Calculated properties

4H-SiC in P63mc, vanadium (V, which isn't a vacancy) on Si's site, 4H polytype, charge 0, spin 1/2, on the quasi-cubic site of Si, about Cs symmetry, nucleus: Si with 4 C at 1.87 to 1.89 Å, 3.09 Å from the atom with the most spin, mean of 2 alike, the higher in isotropic coupling's size of 2 such; DD-PBE0 on HSE06 geometries (remark: the isotropic part lacks core polarization); isotropic ²⁹Si hyperfine coupling a: -24.5 MHz; axial ²⁹Si hyperfine coupling b (A∥ = a + 2b): -1.49 MHz
α-quartz SiO₂, Liᵢ–B_Si pair, charge +1, spin 1/2, about C1 symmetry, nucleus: Si with 4 O at 1.59 to 1.67 Å, 1.67 Å from the atom with the most spin; HSE06 (remark: the isotropic part lacks core polarization); isotropic ²⁹Si hyperfine coupling a: 34.5 MHz; axial ²⁹Si hyperfine coupling b (A∥ = a + 2b): -0.88 MHz
HfSiO₄ in I4₁/amd, v_O–Si_Hf pair, charge +1, spin 1/2, about Cs symmetry, nucleus: Si with 3 O at 1.62 to 1.63 Å, with the most spin; DD-PBE0 on HSE06 geometries (remark: this charge is never the stable one; the isotropic part lacks core polarization); isotropic ²⁹Si hyperfine coupling a: -720 MHz; axial ²⁹Si hyperfine coupling b (A∥ = a + 2b): -49.6 MHz
diamond cubic Si, Cl_Si defect, charge 0, spin 1/2, about C1 symmetry, nucleus: Si with 4 Si at 2.35 to 2.36 Å, 6.82 Å from the atom with the most spin; PBEsol on HSE06 geometries (remark: may be spin-contaminated; rough, as it's sensitive to the k-mesh; the isotropic part lacks core polarization); isotropic ²⁹Si hyperfine coupling a: -10.1 MHz; axial ²⁹Si hyperfine coupling b (A∥ = a + 2b): -0.69 MHz